formula & system & theory & remark & structural relaxation energy of the q = -3 state from the atomic positions of the q = -4 state [eV] & SHR in charge state -3, from the geometry of charge state -4 & effective vibrational energy ħΩ of the charge -3 state along the -3/-4 configuration coordinate [meV] & structural relaxation energy of the q = -4 state from the atomic positions of the q = -3 state [eV] & SHR in charge state -4, from the geometry of charge state -3 & effective vibrational energy ħΩ of the charge -4 state along the -3/-4 configuration coordinate [meV] \\
\hline
monoclinic HfO2 & Os-for-Hf substitution (Os_Hf), total spin moment of 1 μB in the -3 charge state and 0 μB in the -4 charge state, with a metastable structure in the -3 charge state & HISS & one charge is never the lowest (negative U); such values missed their lab check & 1.02 & 26 & 32 & 1.02 & 25 & 34 \\